Simulation summary

When Na4MgAu in I422 (-1.5% biaxial strain in the (110) plane) is calculated with PBE, the volume is 28.6 Å^3/atom.

When In2AlP3 in P3m1 (-1% biaxial strain in the (11-20) plane) is calculated with HSE06@PBE, the calculated minimum direct energy gap is 1.825 eV.

When Fe2CoSi in P4/mmm is calculated with revPBE, the electronic DOS in a window of about ±0.2 eV centered on the Fermi energy is 0.807 states/eV per atom, the average Fermi velocity is 2.031 10⁵ m/s, the spin polarization near the Fermi level is -54.71 % and the maximum site-projected spin moment is 2.200 μ_B.

We ran LAK on FeNi2 in Fd-3m and found that its electronic DOS in a window of about ±0.2 eV centered on the Fermi energy is 0.703 states/eV per atom, its spin polarization near the Fermi level is -65.47 % and its maximum site-projected spin moment is 3.317 μ_B.

We ran rev-vdW-DF2 on CrMoN3F3 in Cm and found that its calculated band gap is 0.00 eV.

When Ge3Si3N8 in R3 (-1.5% biaxial strain in the (0001) plane) is calculated with MACE-MPA-0+D3(BJ) (machine-learned potential), the volume is 10.3 Å^3/atom.

When TaMo3 in Pm-3m is calculated with PBE, the ρ_calc is 11.63 g/cc, the mean nearest-neighbour distance is 2.871 angstrom, the lattice parameter a is 4.060 angstrom and the mean Mo-site bond distance (CN = 12) is 2.871 angstrom.

We ran PBE on Na3SI in R3 (at the lattice parameters of Ag3SI) and found that its Debye temperature derived from elastic moduli is 221.4 K.

When ZrNbN2 in Imma is calculated with optB86b-vdW (remark: doubtful: it includes the strain energy of another functional's geometry), the enthalpy of formation is -1.55 eV atom⁻¹.

We ran r2SCAN on Sr3Cr2O5F2 in I4/mmm and found that its maximum site-projected spin moment is 2.740 μ_B.

When Co2HfPt2 in I4/mmm is calculated with PBEsol, the enthalpy of formation is -0.34 eV atom⁻¹.

When H4CoO2BrCl in Cm (AFM stacking of FM (010) layers) is calculated with PBE, the volume is 14.4 Å^3/atom.